{"compound": "Zr3NbSe8", "space_group": "P-6m2", "method": "GFN1-xTB (tight binding)", "remark": "doubtful: it relaxed to a cell whose proportions differ from the given one's by over 8%", "lowest Γ-point phonon frequency excluding acoustic modes (imaginary reported as negative) [cm-1]": -35.41}
{"compound": "InBr", "space_group": "Cmcm", "system": "-1.5% biaxial strain in the (010) plane", "method": "AM05", "lowest Γ-point phonon frequency excluding acoustic modes (imaginary reported as negative) [cm-1]": 22.98}
{"compound": "IrMnCaGe2", "space_group": "I-4m2", "method": "LDA", "lowest Γ-point phonon frequency excluding acoustic modes (imaginary reported as negative) [cm-1]": 103.4}
{"compound": "Fe2Lu2O3Se2", "space_group": "I4/mmm", "method": "MACE-MPA-0 (machine-learned potential)", "lowest Γ-point phonon frequency excluding acoustic modes (imaginary reported as negative) [cm-1]": 43.97}
{"compound": "Sr2BiI", "space_group": "R-3m", "method": "MACE-MPA-0 (machine-learned potential)", "lowest Γ-point phonon frequency excluding acoustic modes (imaginary reported as negative) [cm-1]": 35.99}
{"compound": "orthorhombic silicon(IV) selenide", "space_group": "Ibam", "system": "(001) biaxial strain, ε = +1.5%", "method": "r²SCAN+D3(BJ)", "lowest Γ-point phonon frequency excluding acoustic modes (imaginary reported as negative) [cm-1]": 46.60}
{"compound": "CaCuAs", "space_group": "P4/nmm", "method": "PET-MAD-S 1.6 (machine-learned potential)", "lowest Γ-point phonon frequency excluding acoustic modes (imaginary reported as negative) [cm-1]": 70.20}
{"compound": "SnGa2In2O8", "space_group": "C2/m", "method": "MACE-MPA-0 (machine-learned potential)", "remark": "doubtful: it relaxed to a cell whose proportions differ from the given one's by over 8%", "lowest Γ-point phonon frequency excluding acoustic modes (imaginary reported as negative) [cm-1]": 59.85}